According to r2SCAN, tetragonal CaFe2Si2 in No. 139 has a one-dimensional rms displacement of Ca atoms at 298 K of 0.079 Å, a one-dimensional rms displacement of Fe atoms at 298 K of 0.073 Å and a one-dimensional rms displacement of Si atoms at 298 K of 0.075 Å.
According to r2SCAN+U, monoclinic SrFe2(SO3)4 in No. 10 has a one-dimensional rms displacement of Sr atoms at 298 K of 0.101 Å, a one-dimensional rms displacement of Fe atoms at 298 K of 0.089 Å, a one-dimensional rms displacement of S atoms at 298 K of 0.089 Å and a one-dimensional rms displacement of O atoms at 298 K of 0.112 Å.
At the r2SCAN level, L12 ScIn3 shows a one-dimensional rms displacement of Sc atoms at 298 K of 0.104 Å and a one-dimensional rms displacement of In atoms at 298 K of 0.104 Å.
At the r2SCAN level, monoclinic Sr3Zn2P4 in No. 12 shows a one-dimensional rms displacement of Sr atoms at 298 K of 0.095 Å, a one-dimensional rms displacement of Zn atoms at 298 K of 0.098 Å and a one-dimensional rms displacement of P atoms at 298 K of 0.091 Å.
At the r2SCAN+rVV10 level, tetragonal Ag2BeSnSe4 in No. 121 shows a one-dimensional rms displacement of Ag atoms at 298 K of 0.194 Å, a one-dimensional rms displacement of Be atoms at 298 K of 0.124 Å, a one-dimensional rms displacement of Sn atoms at 298 K of 0.111 Å and a one-dimensional rms displacement of Se atoms at 298 K of 0.127 Å.
According to r2SCAN, monoclinic SmSnF7 in No. 14 has a one-dimensional rms displacement of Sm atoms at 298 K of 0.075 Å, a one-dimensional rms displacement of Sn atoms at 298 K of 0.075 Å and a one-dimensional rms displacement of F atoms at 298 K of 0.124 Å.
According to r2SCAN, boron carbide (B13C2) has a one-dimensional rms displacement of B atoms at 298 K of 0.060 Å and a one-dimensional rms displacement of C atoms at 298 K of 0.056 Å.
At the r2SCAN+U level, rhombohedral CrV2MoO6 in No. 146 shows a one-dimensional rms displacement of Cr atoms at 298 K of 0.056 Å, a one-dimensional rms displacement of V atoms at 298 K of 0.059 Å, a one-dimensional rms displacement of Mo atoms at 298 K of 0.055 Å and a one-dimensional rms displacement of O atoms at 298 K of 0.069 Å.
According to r2SCAN+U, trigonal dicesium uranium hexachloride in No. 164 has a one-dimensional rms displacement of Cs atoms at 298 K of 0.188 Å, a one-dimensional rms displacement of U atoms at 298 K of 0.140 Å and a one-dimensional rms displacement of Cl atoms at 298 K of 0.193 Å.
According to r2SCAN+U+rVV10, monoclinic Mn2PdO6 in No. 12 has a one-dimensional rms displacement of Mn atoms at 298 K of 0.069 Å, a one-dimensional rms displacement of Pd atoms at 298 K of 0.064 Å and a one-dimensional rms displacement of O atoms at 298 K of 0.077 Å.
According to r2SCAN, tetragonal YNi2Ge2 in No. 139 has a one-dimensional rms displacement of Y atoms at 298 K of 0.080 Å, a one-dimensional rms displacement of Ni atoms at 298 K of 0.095 Å and a one-dimensional rms displacement of Ge atoms at 298 K of 0.085 Å.
At the r2SCAN level, NiZr2S4 in Cm shows a one-dimensional rms displacement of Ni atoms at 298 K of 0.085 Å, a one-dimensional rms displacement of Zr atoms at 298 K of 0.077 Å and a one-dimensional rms displacement of S atoms at 298 K of 0.078 Å.